With HSE06, we obtain for Co on the Ti site in anatase TiO2 (I4_1/amd) (charge 0, spin 1/2, about C2v symmetry, nucleus: O with 2 Ti at 1.90 to 1.98 Å and 1 Co at 1.91 Å, 1.91 Å from the atom with the most spin, mean of 2 alike) (remark: a lower, rearranged state exists) an isotropic ¹⁷O HFCC of 4.01 MHz, a ¹⁷O dipolar hyperfine coupling T (A∥ = a_iso + 2T) of 4.24 MHz, a ¹⁷O quadrupole coupling constant of -5.00 MHz, a quadrupole asymmetry parameter of 0.26, a spin density integrated over the atom's Voronoi cell of -0.035 electrons and a Ns↑ − Ns↓ in the atom's PAW sphere of -0.001 electrons. Calculations on an O atom (bonded to 3 Si at 1.73 to 1.84 Å; 4.6 Å from the defect's centre; 0.7 Å into the amorphous Si4O5N2 from the interface) at an O vacancy (charge +1; spin moment 1 μB; 4.7 Å into the amorphous Si4O5N2 from the interface) in a stack of Si4O5N2-covered Si(001) with r2SCAN ΔSCF on HSE06 geometries (remark: atoms' shifts narrowly missed their lab check; one small model of the interface; the mean of any spin-split line; atoms move off their sites; a bond of the stack has broken) yield a change in the same atom's O 1s binding energy on introducing the defect of 2.17 eV. Calculations on Ca on the Si site in β-Si3N4 (charge state -2) with HSE06 (partly with r2SCAN force constants) + T-matrix (remark: not checked against measurements; the defect's scattering is probably a little low; a charged defect's resonance can depend on the cell's size; this method makes the pure crystal's conductivity far too high) yield a ν_res, lowest resonant scattering frequency of phonons, sharp or broad, from phase shifts of 3.2 THz. With r2SCAN, we obtain for an O atom (bonded to 1 In and 2 Ga; 2.88 Å from the defect) at an O vacancy (charge 0; the missing O was bonded to 2 Ga and 1 Zn; nearest metals Ga at 1.6 Å, Ga at 1.7 Å, Zn at 2.7 Å, Ga at 3.4 Å and Zn at 3.5 Å) in amorphous In-Ga-Zn-O (In:Ga:Zn = 2:3:1) (remark: such values missed their lab check; a learned potential made the glass) an electric quadrupole coupling constant C_Q of the O-17 nucleus of 3.60 MHz and a η (EFG) of 0.28.